At the DFT-HSE06 level, a neutral Rh-on-Sn antisite in YRh5SnP2 (P4/mmm) (36-atom cell) shows a density of states N(E) averaged over approximately E$_{F}$ ± 0.4 eV of 0.441 states/eV per atom.

According to DFT-r2SCAN, YbCu$_{4}$Al$_{8}$ (Immm, #71) has a lattice parameter a of 5.082 Å, a b-axis lattice constant of 8.728 Å and a lattice parameter c of 8.728 Å.

At the DFT-PBEsol level, Fe$_{7}$Ga$_{3}$ (C2/m, #12) shows a bulk modulus K of 183 GPa.

At the BLYP level, MnNi (Pmma, #51) shows a density of states N(E) averaged over approximately E$_{F}$ ± 0.4 eV of 1.438 states/eV per atom, a spin polarization near E$_{F}$ of 12.37 % and a highest spin moment of any atom of 0.364 Bohr magnetons.